Computed values

* cubic W (Im-3m), step running along [01-1] that results from misorientation towards (111) on the (211) surface, unreconstructed, one layer high: LDA on rescaled PBEsol geometries (remark: the same calculation in r2SCAN+rVV10 missed its lab check; not converged with the slab's thickness or the k-mesh; depends on the convention for the terraces' area, here their perpendicular projection) step energy anisotropy β(this step)/β(step ∥ [-111]) 1.30, line energy of an isolated step (extrapolated from terraces 6.4 to 14.6 Å wide) 99.9 meV/Å